Calculated properties

Rb2Cs2PCl (R-3m) was studied in PET-OMat-S (machine-learned potential), where its formation energy equals -0.79 eV per atom.
Bi2FeAlO6 (R3) was studied in r2SCAN meta-GGA (remark: not the ground state), where its formation energy equals -1.89 eV per atom.